Computed values

| crystal | space group | system | theory | D(E) averaged from about 0.2 eV below to about 0.2 eV above EF [states/eV per atom] | total energy per atom referenced to zero strain [meV/atom] | avg. in-plane stress (+ = tension) [GPa] |
|---|---|---|---|---|---|---|
| ordered PtGe0.5Si0.5 | P21/m, #11 | (010) biaxial strain, ε = +3% | PBE | 0.298 | 16.60 | 4.891 |